Simulation summary

According to r2SCAN + SOC, HgGeTe (space group P3m1) (remark: The undoped crystal's own electrons and holes change the coefficient by 10 μV/K or more up to 10²¹ per cm³ at 300 K, up to 10²¹ at 600 K and up to 10²¹ at 900 K, and the second set's often at heavier doping and lower temperature too. Those values, of which some even have their sign reversed, hang on the overlap, and on giving electrons and holes the same relaxation time. r2SCAN can close a real gap. HSE06 gives these bands no gap) has an undoped conductivity σ along lattice vector a divided by scattering time τ at 300 K of 260 ×10¹⁸ per Ω m s, an undoped conductivity σ along lattice vector a divided by scattering time τ at 600 K of 260 ×10¹⁸ per Ω m s, an undoped conductivity σ along lattice vector a divided by scattering time τ at 900 K of 270 ×10¹⁸ per Ω m s, an undoped electrical conductivity over relaxation time along the c axis at 300 K of 350 ×10¹⁸ per Ω m s, an undoped electrical conductivity over relaxation time along the c axis at 600 K of 350 ×10¹⁸ per Ω m s and an undoped electrical conductivity over relaxation time along the c axis at 900 K of 350 ×10¹⁸ per Ω m s.